First-principles data

| formula | case | method | nearest-neighbor Y-O distance (charge state +1) [Å] | displacement of Y from the lattice site in charge state +1 [Å] | nearest-neighbor Y-O distance (charge state -1) [Å] | displacement of Y from the lattice site in charge state -1 [Å] |
|---|---|---|---|---|---|---|
| zircon-type hafnium(IV) silicate | substitutional Y impurity at the Hf site | HSE06 | 2.13 | 0.21 | 2.21 | 0.00 |